DFT results

Task: estimate the PET-MAD-S 1.6 (machine-learned potential) result for BiCdNSr$_2$ [P4/mmm].
Answer: c$_{44}$ 46.53 GPa, largest normal-mode wavenumber at the simulation cell's Brillouin-zone center 410.4 cm-1, ν (Hill average) 0.220, polycrystalline P-wave velocity 3.892 km/s, transverse wave speed c$_T$ in a polycrystalline solid 2.333 km/s and θ$_D$^el 261.2 K

Task: estimate the PET-OMat-S (machine-learned potential) result for HfMn$_2$Nb [P4/mmm].
Answer: c$_{44}$ 46.07 GPa, largest normal-mode wavenumber at the simulation cell's Brillouin-zone center 256.0 cm-1, ν (Hill average) 0.329, polycrystalline P-wave velocity 4.960 km/s, transverse wave speed c$_T$ in a polycrystalline solid 2.507 km/s and θ$_D$^el 338.7 K